Computed values

We ran PBEsol+D3 on rhombohedral CaBiO3 (space group No. 148) and found that its E_form is -2.04 eV per atom. When tetragonal YBiO4 (space group No. 141) is calculated with r²SCAN, the E_form is -2.05 eV per atom. When Cs3Rb2AuSb2 (space group R-3m) is calculated with PET-OMAD-S (machine-learned potential), the E_form is -0.47 eV per atom. We ran LDA on SrPd2P4 (space group I4/mmm) (remark: doubtful: it includes the strain energy of another functional's geometry) and found that its E_form is -0.68 eV per atom. When tetragonal BaCa2Au2 (space group No. 139) is calculated with SevenNet-0 (machine-learned potential), the E_form is -0.65 eV per atom. When monoclinic Hf2Ta3 (space group No. 12) is calculated with r²SCAN, the E_form is 0.12 eV per atom. When a sheet of Zr2TiS4Se2 (space group Cm) (1 layer) is calculated with HSE06+D3(BJ) (remark: doubtful: it includes the strain energy of another functional's geometry), the E_form is -1.47 eV per atom. We ran PET-OMat-S (machine-learned potential) on orthorhombic Y3Mn4Sn4 (space group No. 71) and found that its E_form is -0.33 eV per atom.